Calculated properties

| compound | space group | system | method | surface energy σ [J m⁻²] |
|---|---|---|---|---|
| Ba5SnS6 | C2/m | (010) surface, 13.3 Å film | DFT-r2SCAN | 0.60 |